## cubic AlSb in F-43m, primary Sb recoil, PKA bonded to 4 Al, 144-atom supercell, T = 0 K, recoil about 3° off [100] and 52° from the direction to a bonded neighbor, impact parameter 2.0 Å with the Al atom 4.7 Å ahead, single trajectory at a PKA energy of 13.1 eV
HSE06 on r²SCAN geometries results
remark: not checked against measurements
energy stored in the relaxed damage: 7.48 eV

## cubic InP in F-43m, primary P recoil, E_PKA = 17.2 eV, one run, T = 0 K, 144 atoms, CN = 4 (In), initial velocity ≈3° off [110] and 33° off the PKA→bonded neighbor vector, impact parameter b = 0.2 Å to P 4.2 Å ahead
HSE06 on r²SCAN geometries results
remark: not checked against measurements
energy stored in the relaxed damage: 5.52 eV

## ZnGaInO4, primary O recoil, layered, Ga/Zn-ordered structure, axes b < a < c, bonded to 1 Ga and 3 In, 182-atom cell at 0 K, kicked along [-1 0.76 0.51], 20° from pointing at a bonded neighbour, on a line that passes 0.8 Å from the In atom 2.1 Å ahead, one trajectory after a recoil of 29.7 eV
RPBE on r²SCAN geometries results
remark: not checked against measurements; may depend on the k-points and the cell's size
energy stored in the relaxed damage: 5.68 eV

## cubic GaP in F-43m, primary P recoil, primary knock-on atom with 4 bonds to Ga, initial kinetic energy 14.3 eV, directed along [0.75 0.4 1], 54° from head-on with a bonded neighbor, aimed 1.3 Å wide of the P atom 3.6 Å ahead, one 144-atom simulation at 0 K
RPBE on r²SCAN geometries results
remark: not checked against measurements
energy stored in the relaxed damage: 3.35 eV